Compound; Space group; Case; Method; Remark; Magnetic moment [μ_B/atom]
WTi₂VO₈; Cmmm; (100) slab, 9.8 Å thick film; r2SCAN; not the ground state; 0.25
BaCoO₃; Cmcm; -; r2SCAN; -; 0.60